Simulation summary

Formula; Case; Theory; Remark; Ru 3d5/2 core-level shift with respect to the substrate line [eV]; Ru 3d5/2 BE shift from the substrate line (initial-state part only) [eV]; Ru 3d5/2 core-level shift from the substrate line (final-state part only) [eV]
bare RuAl(110) surface; "surface Ru atom (bonded to H, 6 Al and 4 Ru, and to Al of the adsorbate; 0.1 Å above the adsorbate-free surface's top heavy atom) beside intact adsorbed AlHMe2, coverage 1.00 per nm²"; r²SCAN ΔSCF on r²SCAN+rVV10 geometries; "its lab check passed, but had no case like this; partly dissociated, with a bond stretched by over 18%; at best metastable, as a reacted form is lower"; 0.29; 0.25; 0.04